DFT results

Co3AlGe2 (space group P6/mmm, #191), on the lattice of SnCo3Ge2
functional: PBEsol
magnetic moment per atom: 0.0 μB per atom

FeNb5 (space group P4/mmm, #123)
functional: r2SCAN+rVV10
magnetic moment per atom: 0.1 μB per atom

Pt8IrCo (space group P4/m, #83)
functional: r²SCAN
magnetic moment per atom: 0.4 μB per atom

SnMnCd (space group P4/nmm, #129)
functional: r2SCAN+rVV10
remark: not the ground state
magnetic moment per atom: 0.0 μB per atom

Cd3FeSe4 (space group P-42m, #111)
functional: r²SCAN
magnetic moment per atom: 0.0 μB per atom

rutile vanadium dioxide, at 2.5 GPa
functional: HSE12s
magnetic moment per atom: 0.3 μB per atom

NiCo3 (space group Pm-3m, #221), at 1.5 GPa
functional: revTPSS
magnetic moment per atom: 1.4 μB per atom

Fe4RuHf (space group F-43m, #216)
functional: HSE06
magnetic moment per atom: 2.0 μB per atom